First-principles data

compound	space group	system	method	remark	result
TiMo2Pt2Al4	C222	at 4 GPa	HSE12s+SOC	-	D(E) averaged from about 0.2 eV below to about 0.2 eV above E_F 0.637 states/eV per atom
LaPtAl₂ intermetallic	Cmcm	-	DFT (PBEsol)	-	D(E) averaged from about 0.2 eV below to about 0.2 eV above E_F 0.838 states/eV per atom
MoMnFeGa intermetallic	F4̄3m	-	DFT (PBEsol)	-	computed energy band gap 0.00 eV
stannite Cu₂GeS₄Zn	I4̄2m	-	PET-OMat-S (machine-learned potential)	-	cell volume per atom 19.0 Å^3/atom
MnWC2	P63/mmc	-	DFT-LDA	-	lowest Γ-point phonon frequency excluding acoustic modes (imaginary reported as negative) 123.6 1/cm
Bi₄GeSe₈Sn	-	two-dimensional crystal, under an in-plane biaxial strain of +4%	HSEsol	doubtful: the run may have ended in a false, metastable or unconverged electronic or spin state	work function 6.13 eV
L12 FeNi₃	-	-	PET-OMat-S (machine-learned potential)	-	E_f -0.09 eV/atom
Na2CdSiSe4	I-42m	-	r2SCAN meta-GGA	-	E_f -0.89 eV/atom
As₄PbS₈	F4̄3m	at 4.5 gigapascals	LAK	-	energy at which optical absorption first reaches 10 per micrometre 1.283 eV; R(589 nm) 33.41 %; refractive index at 589 nm 3.706; imaginary refractive index (589 nm) 0.339; refractive index at 193 nm 1.428; imaginary refractive index (193 nm) 2.269
tantalum titanium phosphide (TaTi₃P₄)	C2	-	PET-OMat-S (machine-learned potential)	-	cell volume per atom 15.6 Å^3/atom
AgC₄CuN₆	Amm2	-	r2SCAN0	-	computed E_g^dir 4.730 eV
ytterbium scandium rhodium telluride (YbScRh₂Te₂)	P4̄m2	+0.5% (001) biaxial strain	PET-OMat-S (machine-learned potential)	-	elastic strain energy 0.628 meV/atom; average in-plane stress (tensile positive) 0.902 GPa